Simulation summary

LaCuAl [P-62m] was studied in SevenNet-0 (machine-learned potential), where its energy of formation equals -0.39 eV per atom.
Within GGA-PBEsol, NaCuS [#187] is found to have a bulk modulus of 53 GPa.
Co2Pt8ZnCd [I4/mmm] was studied in r²SCAN, where its density of states within about 0.4 eV of the Fermi level equals 0.661 states/eV per atom, its spin polarisation near the Fermi level equals -31.60 %, its highest zone-centre vibration of the computed cell equals 249.1 cm⁻¹, its largest spin moment on one atom equals 2.252 μB and its energy of mixing from CoPt4Zn and CoPt4Cd in the P4/mmm structure equals 15.19 meV/atom.
Ti3V3MoW2Co3 [#44] was studied in SevenNet-0 (machine-learned potential), where its bulk modulus equals 210 GPa.
BaCo2Ge2 [I4/mmm] (on the lattice of CaCo2Ge2) was studied in SOGGA, where its density of states within about 0.2 eV of the Fermi level equals 0.575 states/eV per atom.
Ru2IrNi [#25] was studied in HSE, where its calculated band gap equals 0.00 eV.
HfPt2S2Se4 [Cm] was studied in r²SCAN+D3(BJ), where its mean distance from the Hf site to its 6 nearest neighbours equals 2.602 Å.
W3Ta [#223] was studied in HSE, where its density of states within about 0.2 eV of the Fermi level equals 0.540 states/eV per atom.
Pb3Se4 [Pbam] was studied in r²SCAN-L, where its energy of formation equals -0.44 eV per atom.
Within HSE, AgPt [P4/nmm] is found to have a density of states within about 0.2 eV of the Fermi level of 0.432 states/eV per atom and a mean Fermi velocity of 7.874 10⁵ m/s.
Within HSE, D022 TaNi3 [#139] (biaxially strained by +2.4% in the (100) plane, cell otherwise fixed) is found to have a density of states within about 0.2 eV of the Fermi level of 0.268 states/eV per atom, a mean Fermi velocity of 6.206 10⁵ m/s, an energy relative to the unstrained cell of 21.25 meV/atom and a mean in-plane stress, positive in tension of 11.16 GPa.
AlGa4P4Sb [#160] was studied in r²SCAN, where its lowest optical phonon at the zone centre (negative if imaginary) equals 45.34 cm⁻¹, its mean lattice thermal conductivity at 300 K equals 29.45 W/(m K), its lattice thermal conductivity across the c axis at 300 K equals 36.93 W/(m K) and its mean lattice thermal conductivity at 300 K with a single isotope of each element equals 30.58 W/(m K).
Sc3CuRh2Ga3 [#189] was studied in LDA (VWN), where its density of states within about 0.2 eV of the Fermi level equals 0.645 states/eV per atom.
Within MACE-MPA-0 (machine-learned potential), Co5Al2In [#139] is found to have an energy of formation of -0.13 eV per atom.
Within r²SCAN, Ga4Al2P3As3 [#115] (uniaxial [100] strain of +4.5%) is found to have a lowest optical phonon at the zone centre (negative if imaginary) of 62.24 cm⁻¹, a mean electronic relative permittivity of 9.674 and a long-wavelength refractive index (mean over directions) of 3.110.
AgBa2ReO6 [#225] was studied in GGA-PBEsol (remark: doubtful), where its mean electronic relative permittivity equals 6.318 and its long-wavelength refractive index (mean over directions) equals 2.514.
WIr2Cu [#139] was studied in r²SCAN, where its resistivity at 300 K equals 9.6 μΩ cm.
Within GGA-PBEsol, Ti2Ir3RhSn2 [#21] is found to have a volume of 15.4 Å³ per atom.
Within HSE, Pb4HgS3Se2 [#107] is found to have a density of states within about 0.2 eV of the Fermi level of 0.021 states/eV per atom.
Within PET-MAD-S 1.6 (machine-learned potential), Rh2Zr3Cd [#69] (remark: doubtful: it relaxed to a cell whose proportions differ from the given one's by over 8%) is found to have a volume of 21.4 Å³ per atom.
Zn2GeSe4 [I-42m] was studied in GGA-PBEsol, where its energy of formation equals -0.48 eV per atom.
Within GGA-PBEsol, PtNiCuAl3 [#156] (uniaxial [1-100] strain of +2.4%) is found to have a volume of 13.1 Å³ per atom.
Ti6CN5 [#187] was studied in PET-OMat-S (machine-learned potential) (remark: without LO-TO splitting), where its top optical phonon equals 658 cm⁻¹.
Pd2AgZn [Fm-3m] (at 16 GPa) was studied in CHGNet 0.3.0 (machine-learned potential), where its volume equals 14.2 Å³ per atom.
Within HSE, YSi [Cmcm] (on the lattice of LuSi) is found to have a calculated band gap of 0.00 eV. Experimentally, unstrained YSi (Cmcm) has a band gap of 0 eV (metallic, no gap).
HfNbSi2C4 [P3m1] was studied in GGA-PBEsol, where its density of states within about 0.2 eV of the Fermi level equals 0.380 states/eV per atom, its shear modulus (Hill average) equals 56.52 GPa, its Young's modulus (Hill average) equals 154.2 GPa, its elastic constant C11 equals 312.2 GPa, its elastic constant C12 equals 111.9 GPa and its elastic constant C13 equals 121.9 GPa.
Ga2SeTe2 [#9] was studied in r²SCAN, where its lattice constant a equals 12.45 Å, its lattice constant b equals 7.105 Å, its lattice constant c equals 7.971 Å, its density equals 5.187 g/cm³, its mean distance to the nearest neighbour equals 2.474 Å and its β of the conventional cell equals 120.7 °.
Within GGA-PBEsol, Y6Co4NiPd [#139] is found to have a bulk modulus of 95 GPa.
NaInF2Cl2 [#123] was studied in HSE, where its calculated band gap equals 4.51 eV.
W2Ta2Si7Ge [I4mm] was studied in r²SCAN+SOC, where its density of states within about 0.4 eV of the Fermi level equals 0.208 states/eV per atom.
Within GGA-PBEsol, K2MgHfTe4 [#121] is found to have an elastic Debye temperature of 150.7 K.
YAuAgGa [#44] was studied in vdW-DF-C09, where its density of states within about 0.4 eV of the Fermi level equals 0.374 states/eV per atom.